Crystal  System  Theory  Remark  ⁵⁵Mn NQCC (eQV_zz/h) [MHz]
GaN  Mn–N defect pair (Mn_Ga–Nᵢ), charge -1, spin 2, about Cs symmetry, nucleus: Mn with 5 N at 1.92 to 2.12 Å, part of the defect and with the most spin  r2SCAN on HSE06 geometries  not checked against measurements  29.8